Simulation summary

Task: estimate the r²SCAN result for hexagonal Al3 Hf3 Ni2 Pd1 in P-62m, hexagonal.
Answer: N(EF) with SOC 0.36 per eV per atom

Task: estimate the r²SCAN result for monoclinic Ag1 Al3 Ba2 in Cm, monoclinic.
Answer: R(450 nm) 45 %, R(550 nm) 49 %, R(633 nm) 47 % and R(650 nm) 48 %

Task: estimate the r²SCAN+rVV10 result for Rb2Hg2PdBr8 in C2/m.
Answer: electron effective mass along [010] 0.69 mₑ and electron effective mass at 6° from the normal to the bc plane 3.2 mₑ

Task: estimate the r²SCAN+U result for LTO La2NiO4.
Answer: splitting between the top valence band and the next same-spin band 0.61 eV

Q: What does r²SCAN+rVV10 give for monoclinic C2H6CsF2Ga in C2/c, monoclinic?
A: The G is 5.2 GPa, the E is 13.5 GPa, the Poisson's ratio is 0.30, the ρ is 2.88 g/cm³, the K is 10.5 GPa and the universal anisotropy index (5G_V/GR + KV/KR − 6) is 1.9.

Q: What does r²SCAN give for trigonal Al1 P1 Si1 in P3m1, trigonal?
A: The energy separation ΔE to the next valence band is 0.00 eV.

Task: estimate the r²SCAN result for orthorhombic Nb1 Rh1 Ta6 in Amm2, orthorhombic.
Answer: mean atomic volume 17.4 Å³/atom

Task: estimate the r²SCAN result for wurtzite-stannite Cu2CdGeS4.
Answer: second-order elastic constant C11 120 GPa, second-order elastic constant C12 59.6 GPa, second-order elastic constant C13 49.4 GPa, second-order elastic constant C22 112 GPa, second-order elastic constant C23 46.5 GPa and second-order elastic constant C33 144 GPa

Q: What does r²SCAN give for orthorhombic B1 La6 N3 O6 in Cmcm, orthorhombic?
A: The zz component of the B electric-field-gradient tensor in its principal axis system is 2.37 ×10²¹ V/m², the asymmetry parameter of the electric field gradient at B is 0.01, the unsigned quadrupole coupling constant (QCC) of B is 2.33 MHz and the B NQR frequency ν_NQR (highest line) is 1.16 MHz.

Q: What does r²SCAN give for HfMnFe in Imma?
A: The shortest Fe–Fe distance is 2.46 Å, the minimum Mn–Fe interatomic distance is 2.49 Å and the minimum Hf–Fe interatomic distance is 2.89 Å.

Task: estimate the r²SCAN result for Ba3PbTa2O9 in P-3m1.
Answer: theoretical smallest direct gap 3.00 eV and theoretical Eg (with SOC) 2.73 eV

Q: What does HSE06 give for monoclinic Ba1 O6 W2 in C2/m, monoclinic?
A: The max abs(m) in W atomic spheres is 0.44 μ_B.